Calculated properties

Calculations on near-interface V_Si in a SiO2/Si0.75Ge0.25(110) stack (Si0.75Ge0.25 strained to Si) (d = 8.7 Å from interface 1 into Si0.75Ge0.25, NN: 4 Si) with HISS (remark: one site in one model; one charge is only metastable; a nearby site is lower; a lower state of another sort isn't counted; not converged with the cell's size; the same calculation in HSE06 missed its lab check) yield a (+2/+1) charge transition level above the VBM of Si0.75Ge0.25 of -0.20 eV.